First-principles data

FeAlO(PO4) (P21/c), gap: HSE06, wavelength: 589, thickness: 500 by r2SCAN+U → calculated Kane energy parameter of the lowest vertical band-to-band transition 0.01 eV
Ca5ZnO6 (C2/m), (131) surface by r2SCAN+rVV10 → VBM depth below vacuum 4.37 eV
TiV2O4 (Cmmm), neutral O vacancy by r2SCAN+U → ΔM_tot per vacancy 0.00 μB
TaRu2Ge (I4/mmm) by r2SCAN+rVV10 → D_calc 12.95 g/cc, cohesion energy 6.78 eV/atom, electronic DOS g(E_F) 0.429 per eV per atom
Sn3Te4 (R-3m) by r2SCAN+rVV10 → energy cost of the most favourable interchange of two atoms of different species 1.15 eV
AgNiF3 (Cmcm) by r2SCAN → maximum local magnetic moment 1.70 μB, J_s 0.00 T, ferromagnetic stabilization energy relative to the lowest competing magnetic order -21 meV per magnetic atom
MgAs4 (P41212) by r2SCAN+rVV10 → D_calc 4.65 g/cc, signed distance to the hull of all other phases (positive above) -43 meV/atom, cohesion energy 3.11 eV/atom [observed: density 4.62 g/cm³]
ZnHg2Te3 (Cc) by HSE06 → heat of formation -0.39 eV/atom
Sc6TmLa17O36 (P1) by HSE06 → volume per atom 16.2 Å³ per atom
alpha-GaN by HSE06 → HSE06 conduction-band complexity factor 1, effective mass m* of electrons along the axis of smallest mass from the HSE06 hybrid functional 0.20 m_e, HSE06 conduction-band effective mass in the heavy-mass direction 0.22 m_e, HSE06 minimum direct CB1–CB2 splitting near the CBM 2.4 eV, assured N_v*K* for electrons (HSE06) 1, assured electron density-of-states effective mass (HSE06) 0.21 m_e
GaBe2CuS4 (I-42m) by DD-r2SCANH with spin-orbit coupling → calculated band gap 3.71 eV
pyrochlore Tc2Nd2O7 by r2SCAN (remark: 4f moments left out) → magnetization M 0.00 Bohr magnetons per atom
Ga11ZnTi4 (P4mm) by r2SCAN → shear modulus of elasticity 75 GPa, Young's modulus 183 GPa
SrSbO2Cl (Cmcm) by r2SCAN+rVV10 (remark: or more) → largest principal effective mass of holes 50 m_e
ordered CaTe0.75S0.25 (P-43m) by r2SCAN+rVV10 → D_calc 2.99 g/cc, signed distance to the hull of all other phases (positive above) 350 meV/atom, cohesion energy 4.15 eV/atom
Y2Ni3Si5 (Ibam) by r2SCAN → heat of formation -0.81 eV/atom